First-principles data

We ran MACE-MPA-0 (machine-learned potential) on ordered Cd0.2Hg0.2Zn0.6S (#160) and found that its modulus of rigidity (Hill average) is 22.11 GPa, its Hill-averaged Young's modulus is 58.99 GPa, its C11 is 91.74 GPa, its C12 is 39.38 GPa, its C13 is 39.14 GPa and its C33 is 117.4 GPa.
We ran TPSS on ordered Sn0.5Ge0.4Si0.1 (#8) and found that its mean density of states in a window of roughly ±0.2 eV centred on EF is 0.027 states/eV per atom.
When Hf2GeSiO8 (P-4m2) (+1.5% biaxial strain in the (001) plane) is calculated with PBEsol, the effective mass of electrons is 0.58 mₑ.
We ran HSE06 on Co6PdGe4 (#156) and found that its computed VBM–CBM gap is 0.00 eV.